Computed values

We ran HSE06 on wurtzstannite HgCu2GeS4 and found that its calculated least direct gap is 1.19 eV, its calculated band gap with spin-orbit coupling is 1.18 eV and its calculated least direct gap with spin-orbit coupling is 1.18 eV. Experimentally, HgCu2GeS4 (Pmn21) has a band gap of 1.6 eV (high-temperature orthorhombic). When Ca2Sr2Sb2O (I4/mmm) is calculated with GW (G0W0 from r2SCAN), the calculated band gap is 1.94 eV. When RhKCs2I6 (Fm-3m) is calculated with r2SCAN+rVV10, the mean electron effective mass is 0.59 electron masses. We ran r²SCAN on W2La3N6 (I4/mmm) and found that its resistivity times mean free path along worst axis is 104 ×10⁻¹⁶ Ω m².